{"compound": "Ta6EuO16", "space_group": "Amm2", "method": "DFT (r2SCAN)", "unscreened plasma frequency [eV]": 0.52, "RMS Fermi velocity [×10⁵ m/s]": 0.96, "product of resistivity and mean free path [×10⁻¹⁶ Ω m²]": 277, "smallest intraband plasma frequency [eV]": 0.26, "maximum plasma frequency [eV]": 0.82, "best-axis ρλ [×10⁻¹⁶ Ω m²]": 125}